Q: What does PBEsol give for In4AlPN4 (space group Imm2)?
A: The longitudinal wave velocity of the polycrystalline aggregate is 5.687 km s⁻¹, the polycrystalline transverse sound velocity is 2.949 km s⁻¹ and the Debye temperature from elastic constants is 389.2 K.

Task: estimate the PET-MAD-S 1.6 (machine-learned potential) result for ordered Cs0.75Na0.25Au (space group Pm-3m).
Answer: longitudinal wave velocity of the polycrystalline aggregate 1.880 km s⁻¹, polycrystalline transverse sound velocity 1.028 km s⁻¹ and Debye temperature from elastic constants 98.26 K